Computed values

r²SCAN shifted to the HSE06 gap gives Rb$_{4}$Pb$_{9}$ in P2$_{1}$/m a refractive index at long wavelengths of 3.91, an electronic permittivity of 15.3, a refractive index at 589 nm of 4.29, a birefringence at long wavelengths of 0.370, a birefringence at 589 nm of 0.614 and an onset of direct absorption at 1 per μm of 0.78 eV.
r²SCAN+rVV10 shifted to the HSE06 gap gives C$_{13}$H$_{16}$O$_{4}$S$_{2}$ in P2$_{1}$ a refractive index at long wavelengths of 1.70, an electronic permittivity of 2.89, a refractive index at 589 nm of 1.73, a birefringence at long wavelengths of 0.159, a birefringence at 589 nm of 0.179 and a Abbe number of 33.
r²SCAN shifted to the HSE06 gap predicts that Ag$_{6}$Au$_{2}$Se$_{3}$S in C2 has a refractive index at long wavelengths of 3.31, an electronic permittivity of 11.0, a refractive index at 589 nm of 3.37, a birefringence at long wavelengths of 0.024, a birefringence at 589 nm of 0.079 and an onset of direct absorption at 1 per μm of 1.07 eV.
r²SCAN+U+rVV10 shifted to the HSE06 gap gives KBiVCl6 in P-31c a refractive index at long wavelengths of 1.85, an electronic permittivity of 3.43, a refractive index at 589 nm of 1.90, a birefringence at long wavelengths of 0.061, a birefringence at 589 nm of 0.073 and a Abbe number of 21.
r²SCAN shifted to the HSE06 gap+SOC gives tetrarooseveltite (BiAsO$_{4}$) a refractive index at long wavelengths of 2.21, an electronic permittivity of 4.90, a refractive index at 589 nm of 2.29, a birefringence at long wavelengths of 0.027, a birefringence at 589 nm of 0.029 and a Abbe number of 20. Experiment gives it a refractive index of 2.2 (tetrarooseveltite, scheelite type, at 589 nm, mean index).
r²SCAN+rVV10 shifted to the HSE06 gap gives monoclinic K$_{2}$TeCl$_{6}$ a refractive index at long wavelengths of 1.98, an electronic permittivity of 3.93, a refractive index at 589 nm of 2.08, a birefringence at long wavelengths of 0.005, a birefringence at 589 nm of 0.002 and a Abbe number of 12.
r²SCAN+U shifted to the HSE06 gap gives Sr$_{2}$TiVO$_{6}$ in C2/m a refractive index at long wavelengths of 2.33, an electronic permittivity of 5.42, a refractive index at 589 nm of 2.56, an onset of direct absorption at 1 per μm of 2.39 eV, a theoretical onset above band gap of 0.66 eV and an onset of direct absorption at 10 per μm of 2.49 eV.
r²SCAN shifted to the HSE06 gap predicts that YB$_{3}$O$_{6}$ in Pca2$_{1}$ has a refractive index at long wavelengths of 1.79, an electronic permittivity of 3.19, a refractive index at 589 nm of 1.80, a birefringence at long wavelengths of 0.019, a birefringence at 589 nm of 0.020 and a Abbe number of 76.
r²SCAN shifted to the HSE06 gap gives CsSi in P-43n a refractive index at long wavelengths of 2.56, an electronic permittivity of 6.58, a refractive index at 589 nm of 3.17, an onset of direct absorption at 1 per μm of 2.18 eV, a theoretical onset above band gap of 0.04 eV and an onset of direct absorption at 10 per μm of 2.52 eV.
r²SCAN+rVV10 shifted to the HSE06 gap predicts that Ta$_{3}$Br$_{7}$ in Cmce has a refractive index at long wavelengths of 2.65, an electronic permittivity of 7.03, a refractive index at 589 nm of 3.42, a birefringence at long wavelengths of 0.088, a birefringence at 589 nm of 3.018 and an onset of direct absorption at 1 per μm of 1.74 eV.
r²SCAN+rVV10 shifted to the HSE06 gap predicts that NH4Br in P-43m has a refractive index at long wavelengths of 1.74, an electronic permittivity of 3.01, a refractive index at 589 nm of 1.76, a Abbe number of 40, an onset of direct absorption at 1 per μm of 5.59 eV and a theoretical onset above band gap of 0.09 eV. Experiment gives NH4Br (solid, Pm-3m) a refractive index of 1.711 (single crystal, at 589.3 nm, 300 K) and an electronic permittivity of 2.9.
r²SCAN shifted to the HSE06 gap predicts that Ba$_{2}$Pu$_{2}$O$_{7}$ in Imma has a refractive index at long wavelengths of 2.09, an electronic permittivity of 4.37, a refractive index at 589 nm of 2.17, a birefringence at long wavelengths of 0.039, a birefringence at 589 nm of 0.056 and an onset of direct absorption at 1 per μm of 2.81 eV.
r²SCAN shifted to the HSE06 gap gives KCd2P3O10 in P21/m a refractive index at long wavelengths of 1.65, an electronic permittivity of 2.72, a refractive index at 589 nm of 1.66, a birefringence at long wavelengths of 0.013, a birefringence at 589 nm of 0.014 and a Abbe number of 70.
r²SCAN+rVV10 shifted to the HSE06 gap predicts that Ba$_{2}$Sb$_{4}$SiS$_{10}$ in P4$_{2}$/mbc has a refractive index at long wavelengths of 2.71, an electronic permittivity of 7.32, a refractive index at 589 nm of 2.97, a birefringence at long wavelengths of 0.109, a birefringence at 589 nm of 0.148 and an onset of direct absorption at 1 per μm of 2.60 eV.
r²SCAN+U shifted to the HSE06 gap gives Ca$_{3}$Cr$_{3}$(PO$_{4}$)$_{4}$ in P$\bar{1}$ a refractive index at long wavelengths of 1.66, an electronic permittivity of 2.76, a refractive index at 589 nm of 1.68, a birefringence at long wavelengths of 0.017, a birefringence at 589 nm of 0.017 and a Abbe number of 61.
r²SCAN+U shifted to the HSE06 gap predicts that NiGa$_{2}$VO$_{6}$ in C2/c has a refractive index at long wavelengths of 2.04, an electronic permittivity of 4.18, a refractive index at 589 nm of 2.11, a birefringence at long wavelengths of 0.238, a birefringence at 589 nm of 0.282 and a Abbe number of 21.
r²SCAN shifted to the HSE06 gap predicts that RbYSi2O6 in C2/c has a refractive index at long wavelengths of 1.67, an electronic permittivity of 2.80, a refractive index at 589 nm of 1.69, a birefringence at long wavelengths of 0.039, a birefringence at 589 nm of 0.041 and a Abbe number of 67.
r²SCAN shifted to the HSE06 gap predicts that ordered In$_{0.5}$Ga$_{0.5}$F$_{2}$ in Cmcm has a refractive index at long wavelengths of 1.75, an electronic permittivity of 3.07, a refractive index at 589 nm of 1.82, a birefringence at long wavelengths of 0.117, a birefringence at 589 nm of 0.168 and a Abbe number of 15.
r²SCAN+rVV10 shifted to the HSE06 gap predicts that La2Te5O13 in P-1 has a refractive index at long wavelengths of 2.04, an electronic permittivity of 4.17, a refractive index at 589 nm of 2.10, a birefringence at long wavelengths of 0.075, a birefringence at 589 nm of 0.087 and a Abbe number of 25.
r²SCAN shifted to the HSE06 gap predicts that Bi2MgO4 in C2/m has a refractive index at long wavelengths of 2.21, an electronic permittivity of 4.88, a refractive index at 589 nm of 2.29, a birefringence at long wavelengths of 0.124, a birefringence at 589 nm of 0.132 and a Abbe number of 20.
r²SCAN shifted to the HSE06 gap gives CsPuWO₆ in Imma, no. 74 a refractive index at long wavelengths of 2.20, an electronic permittivity of 4.83, a refractive index at 589 nm of 2.34, a birefringence at long wavelengths of 0.134, a birefringence at 589 nm of 0.219 and an onset of direct absorption at 1 per μm of 2.55 eV.
r²SCAN shifted to the HSE06 gap gives PbBi$_{2}$F$_{8}$ in C2/m a refractive index at long wavelengths of 1.83, an electronic permittivity of 3.35, a refractive index at 589 nm of 1.86, a birefringence at long wavelengths of 0.030, a birefringence at 589 nm of 0.029 and a Abbe number of 39.
r²SCAN shifted to the HSE06 gap predicts that GaSnF5 in Immm has a refractive index at long wavelengths of 1.63, an electronic permittivity of 2.65, a refractive index at 589 nm of 1.66, a birefringence at long wavelengths of 0.015, a birefringence at 589 nm of 0.013 and a Abbe number of 29.
r²SCAN shifted to the HSE06 gap predicts that Sr₂CeF₈ in I4̄2m, no. 121 has a refractive index at long wavelengths of 1.52, an electronic permittivity of 2.31, a refractive index at 589 nm of 1.54, a birefringence at long wavelengths of 0.002, a birefringence at 589 nm of 0.001 and a Abbe number of 38.